amorphous InGaZnO4, O atom (neighbours Zn at 1.89 Å (which has 4 O), Ga at 1.92 Å (4 O), Ga at 2.09 Å (6 O), In at 2.18 Å (6 O)), defect-free, quenched sample 6, 1 eV broadening, energy scale calibrated to ZnO's measured peak by r2SCAN with a full core hole (remark: not checked against measurements; a learned potential made the glass) => absolute height of the 1st of 4 peaks in the oxygen K-edge absorption spectrum 1.57 Mb, maximum cross-section σ<sub>max</sub> of O K-edge absorption peak 2 of 4 0.86 Mb, O K-edge XANES peak cross-section (peak 3 of 4) 0.58 Mb, O K-edge NEXAFS peak height (absolute cross section, 4th of 4 peaks) 0.42 Mb
amorphous In-Ga-Zn oxide (In:Ga:Zn = 5:1:3), O atom (neighbours Zn at 2.01 Å (which has 4 O), In at 2.11 Å (5 O), In at 2.17 Å (7 O), In at 2.30 Å (6 O); 2.51 Å from the defect) at an O vacancy (charge +2; the missing O was bonded to 2 In and 1 Zn; nearest metals Zn at 2.0 Å, In at 2.4 Å, In at 2.5 Å, In at 3.4 Å and In at 3.5 Å), 1 eV broadening, energy scale calibrated to ZnO's measured peak by r2SCAN with half a core hole (remark: not checked against measurements; a learned potential made the glass) => absolute height of the 1st of 3 peaks in the oxygen K-edge absorption spectrum 1.30 Mb, maximum cross-section σ<sub>max</sub> of O K-edge absorption peak 2 of 3 0.88 Mb, O K-edge XANES peak cross-section (peak 3 of 3) 0.40 Mb
amorphous In-Ga-Zn oxide (In:Ga:Zn = 2:1:1), O atom (neighbours Ga at 1.87 Å (which has 5 O), In at 2.21 Å (6 O), In at 2.24 Å (6 O), Zn at 2.26 Å (4 O)), defect-free, quenched sample 3, 1 eV broadening, energy scale calibrated to ZnO's measured peak by r2SCAN with half a core hole (remark: not checked against measurements; a learned potential made the glass) => absolute height of the 1st of 3 peaks in the oxygen K-edge absorption spectrum 1.41 Mb, maximum cross-section σ<sub>max</sub> of O K-edge absorption peak 2 of 3 0.76 Mb, O K-edge XANES peak cross-section (peak 3 of 3) 0.49 Mb
amorphous-phase In<sub>2</sub>O<sub>3</sub>, O atom (neighbours In at 2.17 Å (which has 5 O), In at 2.22 Å (5 O), In at 2.28 Å (4 O), In at 2.32 Å (6 O); 3.64 Å from the defect) at an O vacancy (charge 0; the missing O was bonded to 3 In; nearest metals In at 1.5 Å, In at 1.8 Å, In at 3.0 Å, In at 3.6 Å and In at 3.7 Å), 1 eV line broadening, absolute energy scale set by the measured peak of ZnO by r2SCAN with half a core hole (remark: not checked against measurements; a learned potential made the glass) => absolute height of the 1st of 2 peaks in the oxygen K-edge absorption spectrum 1.25 Mb, maximum cross-section σ<sub>max</sub> of O K-edge absorption peak 2 of 2 1.04 Mb
amorphous multicomponent oxide with In, Ga and Zn cations in a mole ratio of 1:2:1, O atom (neighbours Ga at 1.83 Å (which has 4 O), Zn at 1.89 Å (4 O), In at 2.05 Å (5 O)), quenched, defect-free, sample ID 2, 1 eV broadening applied, energy calibrant: measured ZnO peak by r2SCAN with a full core hole (remark: not checked against measurements; a learned potential made the glass) => absolute height of the 1st of 4 peaks in the oxygen K-edge absorption spectrum 0.51 Mb, maximum cross-section σ<sub>max</sub> of O K-edge absorption peak 2 of 4 0.99 Mb, O K-edge XANES peak cross-section (peak 3 of 4) 0.90 Mb, O K-edge NEXAFS peak height (absolute cross section, 4th of 4 peaks) 0.49 Mb
amorphous multicomponent oxide with In, Ga and Zn cations in a mole ratio of 4:1:1, O atom (of a hydroxyl; neighbours Zn at 2.02 Å (which has 4 O), In at 2.25 Å (5 O), In at 2.40 Å (5 O); H at 0.992 Å; 0.99 Å from the defect) at interstitial H (charge +1; as a hydroxyl; nearest metals Zn at 2.5 Å, In at 2.6 Å, Ga at 2.6 Å, In at 2.7 Å and In at 3.0 Å), 1 eV line broadening, absolute energy scale set by the measured peak of ZnO by r2SCAN with a full core hole (remark: not checked against measurements; a learned potential made the glass) => absolute height of the 1st of 2 peaks in the oxygen K-edge absorption spectrum 1.01 Mb, maximum cross-section σ<sub>max</sub> of O K-edge absorption peak 2 of 2 1.37 Mb
amorphous-phase Ga<sub>2</sub>O<sub>3</sub>, O atom (neighbours Ga at 1.86 Å (which has 4 O), Ga at 1.89 Å (5 O), Ga at 2.09 Å (5 O)), quenched, defect-free, sample ID 3, 1 eV broadening applied, energy calibrant: measured ZnO peak by r2SCAN with a full core hole (remark: not checked against measurements; a learned potential made the glass) => absolute height of the 1st of 2 peaks in the oxygen K-edge absorption spectrum 1.40 Mb, maximum cross-section σ<sub>max</sub> of O K-edge absorption peak 2 of 2 0.93 Mb
amorphous multicomponent oxide with In, Ga and Zn cations in a mole ratio of 3:1:2, O atom (neighbours Zn at 1.89 Å (which has 4 O), Zn at 1.92 Å (4 O), In at 2.04 Å (5 O)), quenched, defect-free, sample ID 1, 1 eV broadening applied, energy calibrant: measured ZnO peak by r2SCAN with a full core hole (remark: not checked against measurements; a learned potential made the glass) => absolute height of the 1st of 4 peaks in the oxygen K-edge absorption spectrum 0.75 Mb, maximum cross-section σ<sub>max</sub> of O K-edge absorption peak 2 of 4 0.70 Mb, O K-edge XANES peak cross-section (peak 3 of 4) 0.48 Mb, O K-edge NEXAFS peak height (absolute cross section, 4th of 4 peaks) 0.48 Mb
amorphous multicomponent oxide with In, Ga and Zn cations in a mole ratio of 10:1:1, O atom (neighbours In at 2.05 Å (which has 4 O), In at 2.05 Å (5 O), In at 2.07 Å (5 O)), quenched, defect-free, sample ID 3, 1 eV broadening applied, energy calibrant: measured ZnO peak by r2SCAN with a full core hole (remark: not checked against measurements; a learned potential made the glass) => absolute height of the 1st of 3 peaks in the oxygen K-edge absorption spectrum 0.81 Mb, maximum cross-section σ<sub>max</sub> of O K-edge absorption peak 2 of 3 0.83 Mb, O K-edge XANES peak cross-section (peak 3 of 3) 0.80 Mb
amorphous In-Ga-Zn oxide (In:Ga:Zn = 1:1:4), O atom (neighbours Zn at 2.01 Å (which has 4 O), In at 2.10 Å (5 O), Zn at 2.10 Å (5 O), In at 2.17 Å (5 O)), defect-free, quenched sample 3, 1 eV broadening, energy scale calibrated to ZnO's measured peak by r2SCAN with half a core hole (remark: not checked against measurements; a learned potential made the glass) => absolute height of the 1st of 4 peaks in the oxygen K-edge absorption spectrum 0.76 Mb, maximum cross-section σ<sub>max</sub> of O K-edge absorption peak 2 of 4 0.91 Mb, O K-edge XANES peak cross-section (peak 3 of 4) 0.96 Mb, O K-edge NEXAFS peak height (absolute cross section, 4th of 4 peaks) 0.53 Mb
amorphous In-Ga-Zn oxide (In:Ga:Zn = 1:1:2), O atom (neighbours Zn at 1.97 Å (which has 4 O), Zn at 2.01 Å (3 O), Zn at 2.03 Å (4 O), In at 2.17 Å (6 O); 3.1 Å from the defect) at an O vacancy (charge 0; the missing O was bonded to 1 Ga and 2 Zn; nearest metals Ga at 1.5 Å, Zn at 1.6 Å, Zn at 2.0 Å, Zn at 3.5 Å and Zn at 3.6 Å), 1 eV broadening, energy scale calibrated to ZnO's measured peak by LAK with a full core hole on r2SCAN geometries (remark: not checked against measurements; a learned potential made the glass) => absolute height of the 1st of 3 peaks in the oxygen K-edge absorption spectrum 1.05 Mb, maximum cross-section σ<sub>max</sub> of O K-edge absorption peak 2 of 3 0.69 Mb, O K-edge XANES peak cross-section (peak 3 of 3) 0.54 Mb
a-In-Zn-O (cation ratio In:Zn = 1:3), O atom (neighbours Zn at 1.90 Å (which has 4 O), Zn at 1.98 Å (4 O), In at 2.13 Å (5 O), In at 2.57 Å (6 O)), quenched, defect-free, sample ID 3, 1 eV broadening applied, energy calibrant: measured ZnO peak by r2SCAN with a full core hole (remark: not checked against measurements; a learned potential made the glass) => absolute height of the 1st of 2 peaks in the oxygen K-edge absorption spectrum 1.07 Mb, maximum cross-section σ<sub>max</sub> of O K-edge absorption peak 2 of 2 0.49 Mb
a-In-Ga-O (cation ratio In:Ga = 3:1), O atom (neighbours Ga at 1.81 Å (which has 5 O), In at 2.08 Å (5 O), In at 2.09 Å (6 O)), quenched, defect-free, sample ID 1, 1 eV broadening applied, energy calibrant: measured ZnO peak by LAK with a full core hole on r2SCAN geometries (remark: not checked against measurements; a learned potential made the glass) => absolute height of the 1st of 3 peaks in the oxygen K-edge absorption spectrum 0.90 Mb, maximum cross-section σ<sub>max</sub> of O K-edge absorption peak 2 of 3 0.77 Mb, O K-edge XANES peak cross-section (peak 3 of 3) 0.55 Mb